- BaZnGe (P4/nmm): SevenNet-l3i5 (machine-learned potential) highest Gamma-point phonon wavenumber of the calculated cell 130.3 cm⁻¹
- NaN3 (C2/m): DFT-r2SCAN highest Gamma-point phonon wavenumber of the calculated cell 2195 cm⁻¹
- Cu2HgSnTeSe3 (Cm): DFT-PBEsol highest Gamma-point phonon wavenumber of the calculated cell 216.9 cm⁻¹, ΔE_mix vs. I-42m Cu₂HgSnTe₄ and I-42m Cu₂HgSnSe₄ 7.704 meV/atom
- BaHCl₂ (#10): DFT-r2SCAN highest Gamma-point phonon wavenumber of the calculated cell 4385 cm⁻¹
- MgTlInSnS4 (I222): PET-OMAD-S (machine-learned potential) highest Gamma-point phonon wavenumber of the calculated cell 362.7 cm⁻¹
- AgGeSiAs₃ (#1): SevenNet-0 (machine-learned potential) highest Gamma-point phonon wavenumber of the calculated cell 335.6 cm⁻¹
- NaLi₂Ag₃C₆ (#155): PET-OMat-S+D3(BJ) (machine-learned potential) highest Gamma-point phonon wavenumber of the calculated cell 1978 cm⁻¹, ΔE_mix vs. P-6m2 LiAgC₂ and P-6m2 NaAgC₂ 1.350 meV/atom
- Cd₃Zn₂Se₂S₂Te (#44): DFT-HSE06 highest Gamma-point phonon wavenumber of the calculated cell 308.2 cm⁻¹, ΔE_mix vs. Imm2 Cd₃Zn₂Se₄Te and Imm2 Cd₃Zn₂S₄Te -1.534 meV/atom
- Ba₄P₂S (#64): DFT-HSE06 highest Gamma-point phonon wavenumber of the calculated cell 288.6 cm⁻¹
- Mn₃HgTe₄ (#1), -3% uniaxial strain along [010]: DFT-PBEsol highest Gamma-point phonon wavenumber of the calculated cell 207.4 cm⁻¹, largest local spin magnetic moment μ_spin 4.171 Bohr magnetons, E(ε) − E(0) 3.736 meV/atom, stress along the uniaxial loading direction (positive for tension) -1.284 GPa
- InGaTe₂I₂ (#1): rVV10 highest Gamma-point phonon wavenumber of the calculated cell 215.4 cm⁻¹, ΔE_mix vs. C2/m InTeI and C2/m GaTeI 8.950 meV/atom
- CsRb3Se2 (P-4m2): SevenNet-0 (machine-learned potential) highest Gamma-point phonon wavenumber of the calculated cell 87.99 cm⁻¹